DFT results

Within PBE0-D3(BJ)//ωB97X-D3(BJ), the gas-phase ion-pair formation e⁻ + TiPhCl3 → TiPhCl2⁺ (rearranged) + Cl⁻ + e⁻ (remark: not checked against measurements) is found to have a thermodynamic threshold (T = 0 K) of 8.11 eV. an unsupported (001) nanosheet comprising 3 cationic layers of orthorhombic Pca21-HfO₂ (2 adsorbed H₂O per face in a 26 Å² cell, negative face given 1 H⁺ taken from the positive face, polar direction c) was studied in one-shot HSE06 on r²SCAN+rVV10 orbitals and geometries (remark: not checked against measurements), where its surface energy per unit area (mean of both faces, relative to the crystal and free H2O at 0 K) equals -0.10 J/m^2, its formation energy relative to monoclinic P21/c bulk and gas-phase H₂O at 0 K equals 19.7 meV per cation, its parent-crystal ΔE vs. bulk monoclinic (P21/c) equals 71.9 meV per cation and its change in total energy per cell when the adsorbate-free film takes up H₂O (negative if stabilizing) equals -7.758 eV. Within r²SCAN+rVV10, a surface O atom (bonded to Si, and to Hf of the adsorbate; 0.1 Å above the adsorbate-free surface's top heavy atom) beside the adsorbed product of the step O-Hf(MeCp)2(OMe)* + H2O → O-Hf(MeCp)(OH)(OMe)* + MeCpH (earlier: Hf(MeCp)2Me(OMe) binds at O-H and loses Me as CH4) on α-cristobalite SiO2(101) with 4.9 single silanols per nm² (coverage 0.61 per nm²) (remark: the product may have lower forms) is found to have an O–Si bond length of 1.59 Å and a substrate–adsorbate bond distance d(O–Hf) of 1.94 Å. Pt at a substitutional site (Pt_Si) in diamond cubic Si (Fd-3m) (charge -1, spin 1/2, about C1 symmetry, nucleus: Si with 1 Pt at 2.34 Å and 3 Si at 2.34 to 2.38 Å, 2.34 Å from the atom with the most spin) was studied in r²SCAN on HSE06 geometries (remark: not the lowest state that a search found; the ground state is unsure; rough, as it's sensitive to the k-mesh; the isotropic part lacks core polarization), where its isotropic hyperfine constant a(²⁹Si) equals -113 MHz and its ²⁹Si anisotropic HFCC A_aniso (A∥ = A_iso + 2A_aniso) equals -18.1 MHz. the gas-phase reaction SiH3(NSi2H6) + NH3 → SiH3(NH2) + disilazane (NSi2H6: disilylamido) was studied in r²SCAN-D4//PBE0-D3(BJ) (remark: not checked against measurements), where its 298 K reaction enthalpy equals 14.7 kJ mol⁻¹. Within PBEsol ΔSCF on r²SCAN+rVV10 geometries, an O atom (in C5H7CuO2; bonded to C and Cu) of the adsorbed product of the step Cu(acac)2 → Cu(acac)* + acac* on uncovered (0001) face of ruthenium (coverage 0.99 × 10¹⁴ cm⁻²) (remark: not checked against measurements; the product may have lower forms) is found to have a shift in O 1s core ionisation energy (binding energy plus adsorbate-free surface work function) relative to oxygen attached to 2 H in H₂O gas of -3.51 eV. the (101)[010] symmetric tilt grain boundary in C11b MoSi2 was studied in r²SCAN + Landauer transport (remark: this method missed its lab check on pure metals' clean boundaries; sensitive to the cell, as the crystal has few channels; may not be converged), where its area-specific resistance equals 3.01 fΩ m², its mean electron reflectivity equals 27.5 % and its ballistic Landauer conductance per unit area equals 0.09152 ×10¹⁵ S/m². H abstraction from SiH₄* forming SiH₃* and H* on Rh(111) functionalized with 1.9 acac per nm² (1.57 nm² cell, acac: acetylacetonate) was studied in harmonic transition-state theory on RPBE//rev-vdW-DF2 (remark: an adsorbed state may be short-lived; it may split as it lands; the saddle is mainly another motion than the bond's breaking; the reactant is unbound in this method, so this means little), where its 200 °C forward rate constant, log10(k/s⁻¹) equals 11.0, its 300 °C forward rate constant, log10(k/s⁻¹) equals 11.2 and its 400 °C forward rate constant, log10(k/s⁻¹) equals 11.4. Within r²SCAN, the 12 O atoms (those within 4 Å of the defect) at an O vacancy (charge +2; the missing O was bonded to 1 In and 2 Ga; nearest metals Ga at 2.6 Å, In at 2.7 Å, Ga at 2.8 Å, Zn at 3.3 Å and Ga at 3.3 Å) in amorphous indium gallium zinc oxide with an atomic ratio of In:Ga:Zn = 2:1:2 (remark: not checked against measurements; a learned potential made the glass; without the cell's charged background, about 0.2 eV higher per unit of positive charge) is found to have an average initial-state O 1s BE shift vs. the same atoms in the defect-free cell of 0.07 eV. the gas-phase ion-pair formation e⁻ + Ni(OH)(Me-amd) → Ni(Me-amd)⁺ + OH⁻ + e⁻ (Me-amd: N,N'-dimethylacetamidinato) was studied in r²SCAN-D4//ωB97X-D3(BJ) (remark: not checked against measurements), where its thermodynamic threshold (T = 0 K) equals 8.57 eV. Ag cluster with 6 atoms on W(110) (most stable isomer not lying flat on the surface) was studied in r²SCAN+rVV10, where its min. d(Ag–Ag), intracluster equals 2.67 Å, its shortest distance to a surface W atom equals 2.71 Å, its cluster net charge from Bader analysis equals -0.96 e, its Hirshfeld-partitioned net spin moment on the supported cluster equals 0.0 μ_B and its adhesion energy of the cluster to the support, without cluster relaxation energy (positive = attractive) equals 10.79 eV. the Zn⁺ + Br + 2e⁻ channel of gas-phase ZnBr electron ionization was studied in r²SCAN-D4//ωB97X-D3(BJ) (remark: not checked against measurements), where its thermodynamic threshold (T = 0 K) equals 11.31 eV. Within harmonic transition-state theory on RPBE//rev-vdW-DF2, the reaction CH3I* → CH3* + I* on Ni-terminated δ-Ni2Si(100) (axes b < a < c) is found to have a 200 °C forward rate constant, log10(k/s⁻¹) of 7.2, a 300 °C forward rate constant, log10(k/s⁻¹) of 8.1, a 400 °C forward rate constant, log10(k/s⁻¹) of 8.8, a log10 of the backward rate constant in site⁻¹ s⁻¹ at 300 °C and unit coverages of -0.7 and a base-10 logarithm of the reactive sticking coefficient at 300 °C of -4.1. the gas-phase dissociative electron attachment e⁻ + ZnMe(dmp) → ZnMe + dmp⁻ (dmp: 3-dimethylaminopropyl) was studied in r²SCAN-D4//ωB97X-D3(BJ) (remark: not checked against measurements), where its thermodynamic threshold (T = 0 K) equals 3.24 eV. Within r²SCAN + one-dimensional multiphonon theory with HSE06 coupling, a substitutional Os impurity at the Zr site (Os_Zr) in monoclinic ZrO₂ (P2₁/c) (total magnetization (μB): 1 for q = -3, 0 for q = -4, metastable minimum for q = -3) (remark: one charge is never the lowest (negative U); the repulsion is overstated; such values missed their lab check badly, and real capture can be far faster) is found to have an electron trapping cross-section at 300 K, direct multiphonon mechanism, trap charge -3 before capture of 5.3e-20 cm². The reaction Ru(C6H6)(chd) → Ru(C6H6)* + chd (Ru(C6H6)(chd) = (benzene)(1,3-cyclohexadiene)ruthenium) on amorphous MoO₃, OH coverage 4.1 nm⁻² (native MoOx model) (supercell area 1.46 nm², p_gas = 10 Pa) was studied in transition-state theory on HSE06-D3(BJ)//r²SCAN+rVV10 (remark: r2SCAN+rVV10 missed its lab check on sticking probabilities; a lower path may exist; an upper limit; from a constrained structure, not a true saddle; one patch of a glass that a learned potential made; with estimated vibrations), where its log10 of the first-order rate constant for reaction of the adsorbed species, in s⁻¹, at 250 °C equals -5.4.